Calculated properties

formula	space group	theory	remark	relative energy E_rel (reference: Pnma structure) [meV atom⁻¹]
fluorite calcium fluoride	-	PBE+D3(BJ)	doubtful: it includes the strain energy of another functional's geometry	-38.54
beta-tin monosulfide	-	PET-MAD-S 1.6 (machine-learned potential)	doubtful: it includes the strain energy of another functional's geometry	25.40
hexagonal platinum silicide	P63/mmc, no. 194	DFT-PBE	doubtful: it includes the strain energy of another functional's geometry	92.45
rock-salt GeS	Fm-3m	DFT-PBE	doubtful: it includes the strain energy of another functional's geometry	44.85
orthorhombic cesium lead bromide	Amm2, no. 38	PBE+D3(BJ)	doubtful: it includes the strain energy of another functional's geometry	17.00